Simulation summary

diamond (carbon), substitutional magnesium paired with substitutional nitrogen, charge +1, spin 1, about C3v symmetry, nucleus: C with 4 C at 1.49 to 1.56 Å, 1.49 Å from the atom with the most spin, mean of 6 alike by HSE06 → principal ¹³C hyperfine coupling constant of smallest magnitude -4.22 MHz, middle principal component of the carbon-13 HFC tensor (ordered by magnitude) -7.72 MHz, A(¹³C) principal value (largest in magnitude) -8.73 MHz, core spin-polarisation contribution to the ¹³C Fermi contact term -0.39 MHz
4H-carborundum, arsenic substituting for silicon paired with chlorine substituting for carbon, 4H polytype, charge -1, spin 1/2, on the hexagonal site of C and the hexagonal site of Si, about C1 symmetry, nucleus: C with 4 Si at 1.88 to 1.89 Å, 4.42 Å from the atom with the most spin by HSE06 → principal ¹³C hyperfine coupling constant of smallest magnitude 23.6 MHz, middle principal component of the carbon-13 HFC tensor (ordered by magnitude) 23.7 MHz, A(¹³C) principal value (largest in magnitude) 27.4 MHz, core spin-polarisation contribution to the ¹³C Fermi contact term -0.66 MHz